With DFT-PBEsol, we obtain for Ta4C3SCl (space group R3m) a density of 11.16 g/cm^3, a signed distance to the hull of all other phases (positive above) of 34 meV/atom and a DOS(EF) of 0.21 per eV per atom.
With DFT-HSE06, we obtain for K6NaAlGeO7 (space group P213) a computed VBM–CBM gap of 3.92 eV.